Simulation summary

| compound | system | method | remark | a_iso (95Mo, atom with the most spin, q = 0) [MHz] |
|---|---|---|---|---|
| Mo_Si near the a-SiO₂/monolayer MoS₂ interface | distance to interface 2 = 6.9 Å, in a-SiO₂, O coordination number 4 | HSE06+D3(BJ) | one site in one model; this method missed its lab check | 25.6 |